Computed values

DFT-r2SCAN run on Ti6MnRh5 (Cmmm, No. 65) finished: mean Ti Bader volume = 9.6 Å3, mean Mn Bader volume = 15.7 Å3, mean Rh Bader volume = 20.0 Å3
DFT-r2SCAN run on Ti6TaBi (Amm2, No. 38) finished: Ti 3d PDOS at E_F (states/eV/Ti atom) = 0.88, Ta 5d PDOS at E_F (states/eV/Ta atom) = 0.65, Bi 6s PDOS at E_F (states/eV/Bi atom) = 0.010, Bi 6p PDOS at E_F (states/eV/Bi atom) = 0.098
DFT-r2SCAN run on TiPdSi (Pnma) finished: electronic density of states at the Fermi level N(E_F) = 0.13 per eV per atom
r2SCAN+rVV10 run on KBN2H6 (P21) finished: 44 component of the elastic stiffness tensor in Voigt notation = 13.9 GPa, 55 component of the elastic stiffness tensor in Voigt notation = 10.7 GPa, 66 component of the elastic stiffness tensor in Voigt notation = 13.2 GPa, 15 component of the elastic stiffness tensor in Voigt notation = -0.3 GPa, 25 component of the elastic stiffness tensor in Voigt notation = 2.9 GPa, 35 component of the elastic stiffness tensor in Voigt notation = 2.5 GPa
DFT-r2SCAN run on Sr4CaAl9 (R-3m) finished: ε_2 at 0.5 eV excluding the intraband (Drude) term = 35, ε_2 at 0.75 eV excluding the intraband (Drude) term = 40, ε_2 at 1 eV excluding the intraband (Drude) term = 37, ε_2 at 1.25 eV excluding the intraband (Drude) term = 32, ε_2 at 1.5 eV excluding the intraband (Drude) term = 21, ε_2 at 2 eV excluding the intraband (Drude) term = 21
DFT-r2SCAN run on HfMnAu4 (C2/m, No. 12) finished: ρλ along the worst axis = 27.6 ×10⁻¹⁶ Ω m², spin polarisation of the current = 24 %
r2SCAN + SOC run on Hf2CrIr (P4/mmm, No. 123) finished: magnetic anisotropy energy density = 0.50 MJ/m³, magnetic anisotropy energy (MAE) = 0.21 meV per magnetic atom, μ₀M_spin = 0.18 T
DFT-r2SCAN run on YVFe10Co (Imm2, No. 44) finished: principal EFG component V_zz at the Y site = 2.44 ×10²¹ V/m², asymmetry parameter of the electric field gradient at Y = 0.25, principal EFG component V_zz at the V site = -2.34 ×10²¹ V/m², asymmetry parameter of the electric field gradient at V = 0.32, magnitude of e²qQ/h at the V site = 2.94 MHz, position of the highest-frequency peak in the vanadium NQR spectrum = 0.624 MHz
r2SCAN+rVV10 shifted to the HSE06 gap run on Sr2InGaSe5 (Cmc2_1, No. 36) finished: refractive index n_a at 589 nm = 2.91, n_b(589 nm) = 2.75, n (E ∥ c, λ = 589 nm) = 2.96
DFT-r2SCAN run on RbTi2SbO6 (C2/c, No. 15) finished: number of electrons in occupied 5p states per Sb atom = 1.5, antimony 5p band centre (filled states only, valence band top at zero) = -3.38 eV, number of electrons in occupied 2p states per O atom = 4.9, oxygen 2p band centre (filled states only, valence band top at zero) = -2.56 eV
DFT-r2SCAN run on YAgSi (Pnma, No. 62) finished: ε_2 at 3 eV excluding the intraband (Drude) term = 13, ε_2 at 5 eV excluding the intraband (Drude) term = 7.7
DFT-r2SCAN run on Sc2Mg5Zr (I4/mmm, No. 139) finished: atomic volume = 23 Å³ per atom